Q: What does r²SCAN+rVV10 give for C4H12Cl2CoN20 [#104] (at 4 GPa) (remark: doubtful)?
A: The directionally averaged hole effective mass (harmonic mean) is 1.214 m0.

Task: estimate the r2SCAN result for ZnMgLi2Na2Te4 [#8] (+2.4% uniaxial strain along [010]).
Answer: directionally averaged hole effective mass (harmonic mean) 0.589 m0, strain energy 2.129 meV atom⁻¹ and uniaxial stress (tension positive) 1.035 GPa

Task: estimate the rev-vdW-DF2 result for Au2GeSe3 [#36] (+1.5% biaxial strain in the (100) plane).
Answer: directionally averaged hole effective mass (harmonic mean) 1.010 m0, strain energy 1.355 meV atom⁻¹ and average in-plane stress (tensile positive) 0.610 GPa

Q: What does HSE06 give for Cs2TeAt6 [#87] (on the lattice of Rb2TeAt6) (remark: doubtful)?
A: The directionally averaged hole effective mass (harmonic mean) is 1.114 m0.

Q: What does LDA give for AlGa3O6 [R3] (+2% biaxial strain in the (0001) plane)?
A: The directionally averaged hole effective mass (harmonic mean) is 1.581 m0.

Q: What does r2SCAN give for GaAg2ScS4 [#5] (C2 order)?
A: The directionally averaged hole effective mass (harmonic mean) is 1.508 m0 and the total-energy difference E − E(ordered I-4) is 2.298 meV atom⁻¹.

Q: What does TASK give for C10H4Br2N4S4 [P21/c] (at 1 GPa) (remark: doubtful)?
A: The directionally averaged hole effective mass (harmonic mean) is 1.214 m0.

Q: What does r2SCAN give for La4Cu4O4SSe3 [P4mm] (-0.8% uniaxial strain along [110])?
A: The directionally averaged hole effective mass (harmonic mean) is 0.719 m0, the strain energy is 0.539 meV atom⁻¹ and the uniaxial stress (tension positive) is -1.133 GPa.

Q: What does r²SCAN+D3(BJ) give for HfPt2Se3Te3 [P31m]?
A: The directionally averaged hole effective mass (harmonic mean) is 0.770 m0.

Q: What does PBEsol give for Hg2PbS3 [#9]?
A: The directionally averaged hole effective mass (harmonic mean) is 0.949 m0 and the median optical transition energy is 3.711 eV.

Q: What does TASK give for ZnLiSeH [#166]?
A: The directionally averaged hole effective mass (harmonic mean) is 0.581 m0.

Task: estimate the r2SCAN result for V3TaCs4N8 [#115] (remark: doubtful).
Answer: directionally averaged hole effective mass (harmonic mean) 0.343 m0

Q: What does GLLB-SC give for In2S3 [#167] (-0.75% uniaxial strain along [0001])?
A: The directionally averaged hole effective mass (harmonic mean) is 0.779 m0.

Task: estimate the HSE06+D3 result for 2H-SnS2 [P-3m1] (+1.2% shear strain between [1-100] and [11-20]) (remark: doubtful).
Answer: directionally averaged hole effective mass (harmonic mean) 0.547 m0

Q: What does HLE17 give for BeTe [#216] (-0.8% biaxial strain in the (111) plane)?
A: The directionally averaged hole effective mass (harmonic mean) is 0.347 m0.

Task: estimate the r2SCAN result for ZnCd2Mg2Se5 [#8].
Answer: directionally averaged hole effective mass (harmonic mean) 0.415 m0